Compound & Symmetry & System & Functional & N(E) within ~0.2 eV of EF [states/eV per atom] \\
\hline
Nb₃Ru intermetallic & Pm3̄n & +1% strain along [111], no Poisson relaxation & SG4 & 0.719 \\